Calculated properties

Within DFT-PBEsol, LiBiOSe in P4/nmm is found to have a calculated band gap of 1.16 eV.
A sheet of zirconium silicon telluride was studied in DFT (LDA) (remark: without LO-TO splitting), where its top optical phonon equals 340 cm-1.
Within MACE-MPA-0 (machine-learned potential), VAu3 in P63/mmc (remark: not the ground state) is found to have an energy of formation of 0.05 eV/atom.
Within v2-sregTM, monoclinic WAlO4 in C2/m (+1.2% biaxial strain parallel to (001)) is found to have a calculated smallest direct gap of 1.299 eV.